DFT results

We ran SCAN on Os2AlInO8 (P-1) and found that its magnetic moment is 0.17 μB per atom.
When SiGeS2Se2 (P21) is calculated with SevenNet-l3i5+D3(BJ) (machine-learned potential), the atomic volume is 24.5 Å^3/atom.
When PtCd2Ag2 (Cm) is calculated with AM05 (remark: doubtful: it includes the strain energy of another functional's geometry), the ΔE_mix vs. I4/m PtAg4 and I4/m PtCd4 is -58.11 meV/atom.
We ran r2SCAN on the CuBi3O6(110) surface (P2/m) (thickness t = 12.6 Å) and found that its ionization potential is 5.37 eV.
We ran HSE06 on the (110) surface of Pb3SnS2Se2 (P4/mmm) (6.0 Å film) and found that its E_vac − E_CBM is 2.69 eV.
We ran HSEsol on substitutional Al on the Ni site (Al_Ni) in Hf2TiNi2 (C2/m) (1-in-14 replacement) and found that its electronic density of states near the Fermi level (within about 0.4 eV) is 0.763 states/eV per atom.
We ran PBEsol on a neutral Si self-interstitial (Si_i) in PtAl4Si (R-3m) (24 atoms per supercell, pure elements as reference) (remark: doubtful) and found that its formation energy E_f is 1.31 eV.
When substitutional Zn on the In site (Zn_In) in Zr6PdIn (Pm-3) (1-in-4 replacement) is calculated with PBEsol, the substitutional energy is 0.55 eV.
We ran PBEsol on a substitutional Bi dopant (Bi_Ti) (11-fold site) in Ti (P6/mmm) (1-in-36 replacement) and found that its substitutional energy is 0.24 eV.
When Cs2SrGe2Se4 (C2/m) is calculated with PBEsol+D3(BJ), the electron band mass is 0.30 m0.
When Te substituting for Ni in LaNiO3 (R-3c) (7.14% Te) is calculated with r2SCAN, the unit-cell edge length a is 5.511 Å, the unit-cell edge length c is 13.18 Å, the mean distance between the dopant and its 6 nearest neighbours is 1.909 Å and the per-atom volume change ΔV/V0 is 2.538 %.
We ran LDA on TiHf2TaSe8 (P2/m) and found that its electronic density of states near the Fermi level (within about 0.4 eV) is 0.379 states/eV per atom.
We ran PET-OMat-S (machine-learned potential) on a neutral La antisite on the Ru site (La_Ru) (site 1 of 3) in La2Ru3RhGe4 (P-4m2) (30 atoms per supercell, pure elements as reference) and found that its formation energy E_f is 2.50 eV.
We ran HSEsol+SOC on a sheet of Y2CBr2 (R-3m) (2 layers) and found that its ionization potential is 6.17 eV.
We ran PBEsol on substitutional Pd on the Pt site (Pd_Pt) (4-fold site) in Y2FePt3Ge4 (P-4m2) (1-in-12 replacement) and found that its substitutional energy is 0.31 eV.
When SrCu2Se2 (P-3m1) is calculated with rev-vdW-DF2 (remark: doubtful: it includes the strain energy of another functional's geometry), the ΔEf is -0.81 eV per atom.
We ran SevenNet-0+D3(BJ) (machine-learned potential) on a neutral Zr antisite on the Ag site (Zr_Ag) (site 1 of 2) in K2Ag2ZrS4 (C2) (36 atoms per supercell, pure elements as reference) and found that its formation energy E_f is -2.21 eV.
We ran r2SCAN on a neutral missing O atom (v_O) (site 1 of 3) in Gd2Si2O7 (C2/m) (33-atom simulation cell) and found that its total magnetic moment per cell is 42 Bohr magnetons and its highest spin magnetic moment among all atomic sites is 6.751 Bohr magnetons.
We ran mBEEF on the ordered MoGe0.5Si1.5(110) surface (P4mm) (thickness t = 4.6 Å) (remark: doubtful: it includes the strain energy of another functional's geometry) and found that its γ_surf is 2.13 J/m2.
When the CaSn2Te3(10-10) surface (P-3m1) (thickness t = 3.9 Å) is calculated with HSE06, the computed lowest direct band-gap energy E_dir is 0.935 eV.
We ran PBEsol on substitutional Li on the Zn site (Li_Zn) in ordered Mg2.5Zn0.5Ag (Pbam) (1-in-4 replacement) and found that its substitutional energy is -0.04 eV.
We ran r2SCAN on the V2W(10-10) surface (P63/mmc) (thickness t = 8.5 Å) and found that its electronic density of states near the Fermi level (within about 0.2 eV) is 0.914 states/eV per atom.
When TaMoSe4 (Pmma) is calculated with rVV10, the atomic volume is 22.1 Å^3/atom.
When a neutral Ag antisite on the Bi site (Ag_Bi) in La2AgBi (P4/mmm) (32-atom simulation cell) is calculated with r2SCAN, the avg. 1NN radial relaxation around the defect (+ outward, − inward) is -0.063 Å and the maximum atomic displacement in the host lattice is 0.190 Å.